DFT results

BiSb<sub>3</sub>Te<sub>6</sub> [No. 6]; PET-OMat-S+D3(BJ) (machine-learned potential); volume 32.5 Å³/atom
AlInGa₂S₆ (aluminum indium gallium sulfide) [R3]; PET-OMat-S (machine-learned potential); volume 19.5 Å³/atom